Mo(110) (clean surface), surface Mo atom (bonded to 10 Mo, and to S of the adsorbate; level with the adsorbate-free surface's top heavy atom) beside intact adsorbed COS, adsorbate coverage of 0.89 per nm²; r2SCAN on r2SCAN+rVV10 geometries (remark: partly dissociated, with a bond stretched by over 18%; at best metastable, as a reacted form is lower); Bader charge of Mo (ground state): 0.21 e; Bader charge of Mo (with the core hole, counting its charge): -0.24 e